Computed values

| Compound | Space group | Case | Theory | Substitution energy [eV] |
|---|---|---|---|---|
| Y2ZnSn | P-1 | As dopant on a Sn site (As_Sn), sublattice concentration 1/8 | PBEsol | -1.0 |